a search for surface states (r2SCAN) run on GaSiHS (No. 62), face: (1 0 0) finished: calculated part of the energy gap E_g taken up by surface states = 0.00 eV, calculated extent of occupied surface states into the band gap = 0.00 eV, calculated extent of unoccupied surface states into the band gap = 0.00 eV
a search for surface states (r2SCAN) run on Mg2Al2GeTe3 (No. 4) (remark: may differ on a face or cut of like energy) finished: calculated part of the energy gap E_g taken up by surface states = 0.00 eV, calculated extent of occupied surface states into the band gap = 0.00 eV, calculated extent of unoccupied surface states into the band gap = 0.00 eV
a search for surface states (r2SCAN) run on InAlO3 (No. 12) finished: calculated part of the energy gap E_g taken up by surface states = 0.08 eV, calculated extent of occupied surface states into the band gap = 0.00 eV, calculated extent of unoccupied surface states into the band gap = 0.08 eV
a search for surface states (r2SCAN) run on Ba2As2O7 (C2/c) finished: calculated part of the energy gap E_g taken up by surface states = 0.31 eV, calculated extent of occupied surface states into the band gap = 0.31 eV, calculated extent of unoccupied surface states into the band gap = 0.00 eV
a search for surface states (r2SCAN) run on zircon-type lutetium arsenate finished: calculated part of the energy gap E_g taken up by surface states = 0.48 eV, calculated extent of occupied surface states into the band gap = 0.48 eV, calculated extent of unoccupied surface states into the band gap = 0.00 eV
a search for surface states (r2SCAN) run on chalcopyrite MgSiAs2 (I-42d) (remark: may differ on a face or cut of like energy) finished: calculated part of the energy gap E_g taken up by surface states = 0.44 eV, calculated extent of occupied surface states into the band gap = 0.00 eV, calculated extent of unoccupied surface states into the band gap = 0.44 eV
a search for surface states (r2SCAN) run on MgZn5BeAl10GeO24 (No. 8) (remark: may differ on a face or cut of like energy) finished: calculated part of the energy gap E_g taken up by surface states = 1.14 eV, calculated extent of occupied surface states into the band gap = 0.52 eV, calculated extent of unoccupied surface states into the band gap = 0.63 eV
a search for surface states (r2SCAN) run on Ba2(SO4)2·H2O (No. 144), face: (1 1 0) (remark: may differ on a face or cut of like energy) finished: calculated part of the energy gap E_g taken up by surface states = 0.63 eV, calculated extent of occupied surface states into the band gap = 0.58 eV, calculated extent of unoccupied surface states into the band gap = 0.04 eV
a search for surface states (r2SCAN) run on BeSi4O9 (No. 5) (remark: may differ on a face or cut of like energy) finished: calculated part of the energy gap E_g taken up by surface states = 0.61 eV, calculated extent of occupied surface states into the band gap = 0.25 eV, calculated extent of unoccupied surface states into the band gap = 0.36 eV
a search for surface states (r2SCAN) run on LiCu3TiTe4 (P-43m) finished: calculated part of the energy gap E_g taken up by surface states = 0.02 eV, calculated extent of occupied surface states into the band gap = 0.00 eV, calculated extent of unoccupied surface states into the band gap = 0.02 eV
a search for surface states (r2SCAN) run on Ca3Al2As2P2 (No. 15) finished: calculated part of the energy gap E_g taken up by surface states = 0.00 eV, calculated extent of occupied surface states into the band gap = 0.00 eV, calculated extent of unoccupied surface states into the band gap = 0.00 eV
a search for surface states (r2SCAN+rVV10) run on MgBeTe2 (No. 122) (remark: may differ on a face or cut of like energy) finished: calculated part of the energy gap E_g taken up by surface states = 0.00 eV, calculated extent of occupied surface states into the band gap = 0.00 eV, calculated extent of unoccupied surface states into the band gap = 0.00 eV
a search for surface states (r2SCAN) run on ordered BeTe0.5Se0.5 (No. 33) (remark: may differ on a face or cut of like energy) finished: calculated part of the energy gap E_g taken up by surface states = 0.25 eV, calculated extent of occupied surface states into the band gap = 0.00 eV, calculated extent of unoccupied surface states into the band gap = 0.25 eV
a search for surface states (r2SCAN) run on CdBe3Te4 (I-42m) (remark: may differ on a face or cut of like energy) finished: calculated part of the energy gap E_g taken up by surface states = 0.22 eV, calculated extent of occupied surface states into the band gap = 0.00 eV, calculated extent of unoccupied surface states into the band gap = 0.22 eV
a search for surface states (r2SCAN) run on ZnGa2P4H4 (No. 82) (remark: may differ on a face or cut of like energy; a learned potential puts a cut that couldn't be used 0.05 J/m² lower) finished: calculated part of the energy gap E_g taken up by surface states = 0.24 eV, calculated extent of occupied surface states into the band gap = 0.24 eV, calculated extent of unoccupied surface states into the band gap = 0.00 eV
a search for surface states (r2SCAN+rVV10) run on Cd2BeTe3 (No. 36), face: (1 0 0) finished: calculated part of the energy gap E_g taken up by surface states = 0.00 eV, calculated extent of occupied surface states into the band gap = 0.00 eV, calculated extent of unoccupied surface states into the band gap = 0.00 eV